DFT results

With r2SCAN, we obtain for AcSbF8 (P21/m) an effective electron mass at 19° to the c direction of 0.86 m_0, an effective mass of electrons along the crystallographic b axis of 0.95 m_0 and an electron effective mass m* along a direction tilted 19° from the reciprocal axis a* of 1.1 m_0.
With r2SCAN, we obtain for Mg2Sc3Y (P4/mmm) an Y 4d orbital occupancy per atom of 2.3, an yttrium 4d band centre (filled states only, Fermi level at zero) of -0.86 eV, a Sc 3d orbital occupancy per atom of 1.9 and a scandium 3d band centre (filled states only, Fermi level at zero) of -0.83 eV.
With r2SCAN, we obtain for KPt3AlO8 (Cm) a ΔE_f of -1.3 eV per atom.
With r2SCAN, we obtain for Re2Tm5O12 (C2/m) a bulk-to-shear modulus ratio of 2.19, a speed of longitudinal sound waves of 5.58 km/s, a shear-wave speed c_s of 2.97 km/s, an average sound speed v_avg of 3.32 km/s, a Θ_D of 426 K and a κ_min of 1.2 W/mK.